Computed values

Formula & System & Theory & Remark & Result \\
\hline
an adlayer of NH2 on Mo(321) & 1.11 nm² cell & optB88-vdW//rev-vdW-DF2 & - & mean formation energy per adsorbate (0.9 per nm², against NH3(g) and H2(g)) -1.75 eV; mean formation energy per adsorbate (3.6 per nm², against NH3(g) and H2(g)) -1.67 eV; mean formation energy per adsorbate (5.4 per nm², against NH3(g) and H2(g)) -1.52 eV; mean formation energy per adsorbate (7.2 per nm², against NH3(g) and H2(g)) -1.42 eV; mean formation energy per adsorbate (9.0 per nm², against NH3(g) and H2(g)) -1.29 eV; mean formation energy per adsorbate (10.8 per nm², against NH3(g) and H2(g)) -1.12 eV \\
a free-standing (001) film of 6 cation layers cut from antipolar orthorhombic (Pbca) HfO2 & indexed on a 10.0 × 5.2 × 5.0 Å cell, with 2 × (O replaced by NH) on each face per 52 Å² cell & r2SCAN+rVV10 & not checked against measurements & mean bond length of N bound to 4 cations (at the surface) 2.11 Å; mean Bader charge of N bound to 4 cations (at the surface) -1.67 e; mean bond length of NH2 bound to 2 cations (at the surface) 2.27 Å; mean Bader charge of NH2 bound to 2 cations (at the surface) -0.61 e; mean bond length of O bound to 2 cations (at the surface) 1.99 Å; mean Bader charge of O bound to 2 cations (at the surface) -1.27 e \\
inward diffusion of N at the Ni/Si-terminated NiSi(111) surface & axes b < a < c, the most weakly bound atom of an adsorbed layer of 5.2 N atoms/nm² (4 per cell), with the others left on the surface, from its most stable site on the surface to that up to 2.15 Å deep & rev-vdW-DF2 & not checked against measurements; the layer reconstructs the surface, and other reconstructions may be lower & overall barrier (without zero-point energy) 2.13 eV; zero-point correction to the barrier -0.02 eV; rate prefactor (300 °C) 7.7e+12 s⁻¹ \\
non-crystalline In-Zn oxide of metal composition In:Zn = 1:1 & O atom (of a hydroxyl; neighbours In at 2.09 Å (which has 5 O), Zn at 2.21 Å (5 O), In at 2.24 Å (6 O); H at 1.005 Å; 1.0 Å from the defect) at interstitial H (charge +1; as a hydroxyl; nearest metals In at 2.5 Å, In at 2.7 Å, In at 2.7 Å, Zn at 2.8 Å and Zn at 2.9 Å), 1 eV broadening, energies calibrated against the measured ZnO peak & r2SCAN with a full core hole & such values missed their lab check; a learned potential made the glass; includes a lasting rearrangement of the glass & onset of the O K-edge absorption (where the cross-section reaches 0.25 Mb) 533.12 eV; centroid of the O K-edge absorption (over 528 to 548 eV) 539.29 eV; peak energy of the O K-edge absorption (the only peak) 538.6 eV \\